Computed values

formula  symmetry  theory  remark  net spin moment [Bohr magnetons per atom]
CsVBr3  P63/mmc  RPBE  not the ground state  0.60